First-principles data

When a Si dangling bond (backed by three C) near the interface of SiO2 on the polar faces of 4H-SiC (model 3) (0.6 Å into the 4H-SiC from interface 1, the Si face, (0001), of 4H-SiC against SiO2, total charge -1, reaction: Si-H + H in a bond of the channel → bare Si + H2) is calculated with r²SCAN (remark: one path at one site in one model; the bonds that change differ from those named; the same calculation in HSE06 missed its lab check), the energy of the initial state relative to the neutral dangling bond alone, H2 in the gas and an electron at the conduction edge of 4H-SiC is -0.86 eV, the energy of the transition state relative to the neutral dangling bond alone, H2 in the gas and an electron at the conduction edge of 4H-SiC is 0.69 eV and the energy of the final state relative to the neutral dangling bond alone, H2 in the gas and an electron at the conduction edge of 4H-SiC is -0.22 eV.